Calculated properties

According to DFT-HSE06, FrCs3Cl4 (Cmmm) has an average volume per atom of 44.4 Å^3/atom.
At the DFT-r2SCAN level, Mo₆Ta (R3̄m) (-1% biaxial strain in the (0001) plane) shows an average volume per atom of 15.8 Å^3/atom.
At the DFT-PBEsol level, AlIn₃N₇Sc₃ (R3m) shows an average volume per atom of 11.4 Å^3/atom.
At the MACE-MPA-0 (machine-learned potential) level, AsGe₂Ti₃Zr₃ (P6̄2m) shows an average volume per atom of 17.8 Å^3/atom.
At the HISS level, CGa₂Mn₂Y (P4/mmm) (-1% uniaxial strain along [100]) shows an average volume per atom of 15.5 Å^3/atom.
At the DFT-PBEsol level, LiMg₂NTe (P4/mmm) shows an average volume per atom of 15.8 Å^3/atom.
According to vdW-DF-cx, InLi₂Mg (Fm3̄m) has an average volume per atom of 19.0 Å^3/atom.
According to PET-MAD-S 1.6 (machine-learned potential), ScGaN2 (P3m1) (-4.5% uniaxial strain along [1-100]) has an average volume per atom of 12.7 Å^3/atom.
According to PET-OMAD-S (machine-learned potential), BaCuGaPd (R3m) (-1.5% biaxial strain in the (0001) plane) has an average volume per atom of 22.2 Å^3/atom.
According to PET-OMat-S (machine-learned potential), CMn₂ (Pnnm) has an average volume per atom of 9.7 Å^3/atom.
At the DFT (LDA) level, Sc₂Te (I4/mmm) shows an average volume per atom of 21.2 Å^3/atom.
According to DFT-PBEsol, AsLaNi₂Sb (Cmcm) has an average volume per atom of 18.3 Å^3/atom.